Simulation summary

When a nitrogen-on-oxygen substitution in hexagonal La2O3 (P-3m1) (charge 0, spin 1/2, on the O site with 6 La at a mean 2.73 Å, about D3d symmetry, nucleus: La with 6 O at 2.35 to 2.73 Å and 1 N at 2.76 Å, 2.76 Å from the atom with the most spin, mean of 6 alike) is calculated with HSE06 (remark: the isotropic part lacks core polarization), the eigenvalue of the ¹³⁹La hyperfine interaction tensor with the smallest absolute value is -4.19 MHz, the middle eigenvalue of the ¹³⁹La hyperfine interaction tensor (ordered by absolute value) is -6.10 MHz and the largest-magnitude principal value of the ¹³⁹La hyperfine tensor is 23.6 MHz.